Task: estimate the PET-OMat-S (machine-learned potential) result for Al5NiRu in R3m.
Answer: energy of formation -0.2 eV per atom

Q: What does SevenNet-0 (machine-learned potential) give for C4Mo3W in Pmm2?
A: The energy of formation is -0.1 eV per atom.